Formula	Symmetry	Case	Functional	Remark	Result
gaseous GeH3Ph	-	name: phenylgermane	ωB97M-V//ωB97X-D3(BJ)	-	C 2p AO contribution to the ionized MO (vertical ionization) 94 %; H 1s AO contribution to the ionized MO (vertical ionization) 4 %; r<sub>rms</sub> of the orbital vacated on vertical ionisation 2.0 Å
O2 adsorbed on hydroxylated monoclinic HfO2(001), with 7.6 bridging OH per nm²	-	coverage 0.95 per nm², intact	HSE06-D3//r²SCAN+rVV10	not checked against measurements	E<sub>ad</sub> (negative values indicate attraction to the surface) -0.13 eV
amorphous multicomponent oxide with In, Ga and Zn cations in a mole ratio of 4:1:1	-	O atom (neighbours Zn at 2.04 Å (which has 4 O), In at 2.09 Å (5 O), Ga at 2.11 Å (5 O), In at 2.16 Å (6 O); 2.79 Å from the defect) at interstitial H (charge -1; as H on metal; nearest metals In at 1.9 Å, In at 2.1 Å, In at 2.9 Å, In at 3.0 Å and Zn at 3.4 Å)	r2SCAN	such values missed their lab check; a learned potential made the glass; usually not the lowest form at this charge	NQCC C_Q for ¹⁷O -1.83 MHz; asymmetry parameter η of the electric field gradient tensor 0.62
Si–N bond cleavage by aqueous HF<sub>2</sub>⁻ in the silicon nitride cluster model Si(OH)<sub>2</sub>F-NHSiH<sub>3</sub>	-	3 additional explicit H₂O, etchant at 1 mol L⁻¹, associative reaction path	ωB97M-V/SMD//B3LYP-D4	this method missed its lab check	electronic energy change from the isolated reactants to the product complex -116.2 kJ mol⁻¹
a-SiO<sub>2</sub> with 4.1 OH/nm²	-	reaction O-H* + SiH3(NSi2H6) → O-SiH3* + disilazane (first ligand exchange), in-plane supercell area 1.45 nm²	rev-vdW-DF2//r²SCAN+rVV10	not checked against measurements; one patch of a glass that a learned potential made	E<sub>ads</sub> before reaction (negative = bound) -0.65 eV; reaction energy ΔE, separated reactants → separated products -0.45 eV; reaction energy at the most stable site found, from separated reactants to separated products -0.57 eV; E<sub>rxn</sub> with the gaseous product still adsorbed, relative to the separated reactants -0.95 eV; desorption energy of the volatile product 0.49 eV
bare GaAs(110)	-	neutral In atom on Ga's site, in-plane supercell area 1.35 nm²	r²SCAN+rVV10	-	mean In–host bond length with In in the top atomic layer 2.58 Å; average In–host bond length for In in the second atomic layer 2.62 Å; mean distance from In in the third atomic layer to its bonded host neighbours 2.59 Å; mean length of the In atom's bonds to the host (in the fourth atomic layer) 2.58 Å; mean In-host bond distance (In in the 6th atomic layer) 2.58 Å
the gas-phase dissociative ionization e⁻ + TaO(NH2) → TaO⁺ + NH2 + 2 e⁻	-	-	CCSD(T)//ωB97X-D3(BJ)	not checked against measurements	thermochemical onset at 0 K 12.04 eV
gaseous Au(PMe3)	-	name: (trimethylphosphine)gold	binary-encounter-Bethe (BEB) theory on Hartree-Fock orbitals with an ωB97M-V threshold	not checked against measurements; Hartree-Fock's electronic state may differ from DFT's	total electron ionization cross section at 50 eV 17.7 Å²; total electron ionization cross section at 70 eV 18.4 Å²; total electron ionization cross section at 100 eV 17.8 Å²; total electron ionization cross section at 200 eV 14.0 Å²; total electron ionization cross section at 500 eV 8.25 Å²; total electron ionization cross section at 1000 eV 5.00 Å²
H interstitial in amorphous In-Ga-O (In:Ga = 1:1)	-	mean over 14 sites with 1 In + 1 Ga around the site, Fermi level at the conduction band minimum, against ½H2	HSE06	a learned potential made the glass; not checked against measurements	formation energy E<sub>f</sub> of the -1 charge state (-1 state restricted to the hydride) 1.24 eV
tetragonal (P42/nmc) HfO2 with Ti on 12.5% of the cation sites	-	clamped to the polar phase's (001) plane at 0% biaxial strain, in its own lowest orientation, one quasi-random Hf28Ti4O64 cell	r²SCAN+rVV10	the tetragonal cell is distorted, and is tetragonal only on average	density 9.837 g cm⁻³; effective polar-mode frequency 222 cm^-1
InGaZnO<sub>4</sub>	P2/m, No. 10	zinc self-interstitial, Ga and Zn ordered in rows, charge +2, on the In site with 6 O at 2.17 to 2.23 Å, atom: In with 4 O at 2.05 to 2.12 Å, 3 Zn at 2.47 to 2.95 Å and 1 Ga at 2.95 Å, part of the defect	PBEsol ΔSCF on r²SCAN geometries	such values missed their lab check, which had only other elements; metastable, as the same atoms form a lower defect	In 3d XPS chemical shift vs. the mean of all indium sites in the defect-free crystal 1.17 eV
bare Mo(110) versus amorphous SiO2 with 4.1 OH per nm²	-	initial uptake of MoOCl4 after the inhibitor butylphosphonic acid (100 Pa; a full layer wherever it stays), precursor at 10 Pa	transition-state theory on rev-vdW-DF2//r²SCAN+rVV10 (no better than guessing on published processes)	this method missed its lab check on sticking probabilities; first steps on ideal surfaces, not a film's selectivity; one patch of a glass that a learned potential made; the limits are for a further step that takes 1 s or no time; the slab has a lower form; this approach missed its lab check on selectivity; uptake on SiO2 is rough	lower bound on log10 of the ratio of uptake rates, Mo(110) to SiO<sub>2</sub>, at 250 °C -31.8; upper estimate of log10 of the uptake rate on Mo(110) relative to SiO<sub>2</sub> at 250 °C 7.7